Computed values

Crystal; Space group; Functional; Range-separation parameter μ [Å⁻¹]
wurtz-kesterite ZnAg2SiS4; -; a fit to the RPA's screening (on r²SCAN's bands); 1.29
ZnK2Se2; Ibam; a fit to the RPA's screening (on r²SCAN's bands); 1.16
lanthanum lutetium oxide (LaLuO3); Pnma; a fit to the RPA's screening (on r²SCAN's bands); 1.44
tetragonal silicon disulfide; I-42d; a fit to the RPA's screening (on r²SCAN's bands); 1.24